Computed values

HSE06 gives trigonal Be3Mn3Se4Te2 in P3m1 (remark: not the ground state) a magnetic moment of 1.25 μB per atom. r²SCAN predicts that trigonal BaIrRhO6 in P312 (-1% axial strain in the [0001] direction) has a volume of 14.8 Å³ per atom.